When tetragonal HfTaN in P4/nmm, tetragonal is calculated with DFT-r2SCAN, the absorption cross section per unit volume of a small sphere in water from 400 to 700 nm is 23 μm²/μm³ and the absorption cross section per unit volume of a small sphere in water from 700 to 1350 nm is 5.7 μm²/μm³.
When YRh2In in P4/mmm is calculated with DFT-r2SCAN, the absorption cross section per unit volume of a small sphere in water from 400 to 700 nm is 19 μm²/μm³ and the absorption cross section per unit volume of a small sphere in water from 700 to 1350 nm is 5.7 μm²/μm³.
We ran DFT-r2SCAN on hexagonal LaNi$_{6}$Ga$_{4}$ in P$\bar{6}$m2, hexagonal and found that its absorption cross section per unit volume of a small sphere in water from 400 to 700 nm is 19 μm²/μm³ and its absorption cross section per unit volume of a small sphere in water from 700 to 1350 nm is 5.0 μm²/μm³.
We ran DFT-r2SCAN on tetragonal Ba$_{2}$AgGa in P4/mmm, tetragonal and found that its absorption cross section per unit volume of a small sphere in water from 400 to 700 nm is 31 μm²/μm³ and its absorption cross section per unit volume of a small sphere in water from 700 to 1350 nm is 7.2 μm²/μm³.
We ran DFT-r2SCAN on Pd7AuSb2 in I4/mmm and found that its absorption cross section per unit volume of a small sphere in water from 400 to 700 nm is 20 μm²/μm³ and its absorption cross section per unit volume of a small sphere in water from 700 to 1350 nm is 5.3 μm²/μm³.
We ran DFT-r2SCAN on Ba3Pd3Au2 in Cmcm and found that its absorption cross section per unit volume of a small sphere in water from 400 to 700 nm is 20 μm²/μm³ and its absorption cross section per unit volume of a small sphere in water from 700 to 1350 nm is 8.3 μm²/μm³.
When Rh2AuBe3 in P4/mmm is calculated with DFT-r2SCAN, the absorption cross section per unit volume of a small sphere in water from 400 to 700 nm is 17 μm²/μm³ and the absorption cross section per unit volume of a small sphere in water from 700 to 1350 nm is 5.8 μm²/μm³.
When hexagonal Dy$_{2}$Mn$_{3}$Cu$_{9}$P$_{7}$ in P$\bar{6}$, hexagonal is calculated with DFT-r2SCAN, the absorption cross section per unit volume of a small sphere in water from 400 to 700 nm is 12 μm²/μm³ and the absorption cross section per unit volume of a small sphere in water from 700 to 1350 nm is 3.2 μm²/μm³.